Computed values

| crystal | space group | case | method | remark | result |
|---|---|---|---|---|---|
| ZnBeGe2N4 | I-4 | Al on Ge's site, site 2d at 0 0.5 0.75 | r²SCAN with HSE06 band edges | further charges may be stable | number of singly occupied orbitals in the 0 charge state 1; number of singly occupied orbitals in the -1 charge state 0.00 |
| β-NaFeO2-type CdGeN2 | - | Fe at the Ge position (Fe_Ge) | r²SCAN with HSE06 band edges | further charges may be stable | number of singly occupied orbitals in the +2 charge state 2; number of singly occupied orbitals in the 0 charge state 4; number of singly occupied orbitals in the -1 charge state 5 |
| MgTa2O6 | Pbcn | Ta self-interstitial (Ta_i) | r²SCAN with HSE06 band edges | further charges may be stable | number of singly occupied orbitals in the +5 charge state 0.00; number of singly occupied orbitals in the +3 charge state 0.00; number of singly occupied orbitals in the +2 charge state 1; number of singly occupied orbitals in the +1 charge state 0.00; number of singly occupied orbitals in the 0 charge state 1; number of singly occupied orbitals in the -1 charge state 0.00 |
| zinc-blende AlP | F-43m | interstitial Al | r²SCAN with HSE06 band edges | - | number of singly occupied orbitals in the +3 charge state 0.00; number of singly occupied orbitals in the +2 charge state 1; number of singly occupied orbitals in the +1 charge state 0.00 |
| Mg2AsN3 | Cmc21 | Al at the Mg position (Al_Mg) | r²SCAN with HSE06 band edges | - | number of singly occupied orbitals in the +1 charge state 0.00; number of singly occupied orbitals in the 0 charge state 1; number of singly occupied orbitals in the -1 charge state 0.00 |
| orthorhombic SrZrO3 | Pnma | Al at the Zr position (Al_Zr) | r²SCAN with HSE06 band edges | further charges may be stable | number of singly occupied orbitals in the +2 charge state 1; number of singly occupied orbitals in the 0 charge state 1; number of singly occupied orbitals in the -1 charge state 0.00 |
| MgGa2SiN4 | I-42m | Li at the Mg position (Li_Mg) | r²SCAN with HSE06 band edges | further charges may be stable | number of singly occupied orbitals in the 0 charge state 1; number of singly occupied orbitals in the -1 charge state 0.00 |
| CaZn(CO3)2 | R-3 | Ca monovacancy (V_Ca) | r²SCAN with HSE06 band edges | - | number of singly occupied orbitals in the +2 charge state 2; number of singly occupied orbitals in the -1 charge state 1; number of singly occupied orbitals in the -2 charge state 0.00 |
| orthorhombic LaTaO4 | - | Eu at the La position (Eu_La) | r²SCAN with HSE06 band edges | The perfect crystal gains by a distortion that a defect or a carrier set off in another calculation, so it is probably unstable at 0 K, and these numbers are for the undistorted form | number of singly occupied orbitals in the 0 charge state 6; number of singly occupied orbitals in the -1 charge state 7 |
| Al3O3N | R-3m | Al monovacancy (V_Al), Wyckoff position 3a (0, 0, 0) | r²SCAN with HSE06 band edges | further charges may be stable | number of singly occupied orbitals in the -2 charge state 1; number of singly occupied orbitals in the -3 charge state 0.00 |
| BaSi4O9 | P-6c2 | interstitial Si | r²SCAN with HSE06 band edges | - | number of singly occupied orbitals in the +4 charge state 0.00; number of singly occupied orbitals in the +2 charge state 0.00; number of singly occupied orbitals in the +1 charge state 1; number of singly occupied orbitals in the 0 charge state 0.00; number of singly occupied orbitals in the -1 charge state 1; number of singly occupied orbitals in the -2 charge state 0.00 |
| ordered Mg0.25Zn0.75O | Pmn21 | Li at the Zn position (Li_Zn), crystallographic site 4b, atomic coordinates (0.25, 0.33, 0.5) | r²SCAN with HSE06 band edges | further charges may be stable | number of singly occupied orbitals in the 0 charge state 1; number of singly occupied orbitals in the -1 charge state 0.00 |
| BaSe3 | P-421m | P on Se's site, site 2c at 0 0.5 0.17 | r²SCAN+rVV10 with HSE06 band edges | - | number of singly occupied orbitals in the +1 charge state 0.00; number of singly occupied orbitals in the 0 charge state 1; number of singly occupied orbitals in the -1 charge state 0.00 |
| Cu6NbVTe8 | P-42m | Si at the vanadium position (Si_V) | r²SCAN+rVV10 with HSE06 band edges | further charges may be stable | number of singly occupied orbitals in the 0 charge state 1; number of singly occupied orbitals in the -1 charge state 0.00 |
| AgZnPO4 | P21 | C at the O position (C_O), Wyckoff position 2a (0.33, 0.47, 0.16) | r²SCAN with HSE06 band edges | - | number of singly occupied orbitals in the +2 charge state 0.00; number of singly occupied orbitals in the +1 charge state 1; number of singly occupied orbitals in the 0 charge state 2; number of singly occupied orbitals in the -1 charge state 1; number of singly occupied orbitals in the -2 charge state 0.00 |
| MgGeTeO6 | P-31c | Co at the Mg position (Co_Mg) | r²SCAN with HSE06 band edges | - | number of singly occupied orbitals in the +2 charge state 5; number of singly occupied orbitals in the +1 charge state 4; number of singly occupied orbitals in the 0 charge state 3 |
| BaHgSe2 | Pmc21 | Se on Hg's site, site 2b at 0.5 0.35 0.84 | r²SCAN+rVV10 with HSE06 band edges | further charges may be stable | number of singly occupied orbitals in the +2 charge state 0.00; number of singly occupied orbitals in the +1 charge state 1; number of singly occupied orbitals in the 0 charge state 0.00; number of singly occupied orbitals in the -2 charge state 0.00 |
| MgGa2Se2S2 | R-3m | Eu at the Mg position (Eu_Mg) | r²SCAN+rVV10 with HSE06 band edges | - | number of singly occupied orbitals in the +1 charge state 6; number of singly occupied orbitals in the 0 charge state 7 |
| zircon-type ZrSiO4 | - | Al at the Si position (Al_Si) | r²SCAN with HSE06 band edges | further charges may be stable | number of singly occupied orbitals in the 0 charge state 1; number of singly occupied orbitals in the -1 charge state 0.00 |
| type-II clathrate Ge | Fd-3m | B on Ge's site, site 8a at 0.12 0.12 0.12 | r²SCAN with HSE06 band edges | - | number of singly occupied orbitals in the 0 charge state 1; number of singly occupied orbitals in the -1 charge state 0.00 |
| BPS4 | I222 | Si at the B position (Si_B) | r²SCAN+rVV10 with HSE06 band edges | - | number of singly occupied orbitals in the +1 charge state 0.00; number of singly occupied orbitals in the 0 charge state 1; number of singly occupied orbitals in the -1 charge state 0.00 |
| monoclinic InNbO4 | - | Nb self-interstitial (Nb_i) | r²SCAN with HSE06 band edges | - | number of singly occupied orbitals in the +5 charge state 0.00; number of singly occupied orbitals in the +4 charge state 1; number of singly occupied orbitals in the +2 charge state 1; number of singly occupied orbitals in the 0 charge state 1; number of singly occupied orbitals in the -1 charge state 0.00 |
| Mg2V2O7 | P-1 | interstitial O | r²SCAN with HSE06 band edges | - | number of singly occupied orbitals in the +2 charge state 2; number of singly occupied orbitals in the +1 charge state 1; number of singly occupied orbitals in the 0 charge state 0.00; number of singly occupied orbitals in the -2 charge state 0.00 |
| CsAgO | I4/mmm | F at the O position (F_O) | r²SCAN+rVV10 with HSE06 band edges | - | number of singly occupied orbitals in the +1 charge state 0.00; number of singly occupied orbitals in the 0 charge state 1; number of singly occupied orbitals in the -1 charge state 0.00 |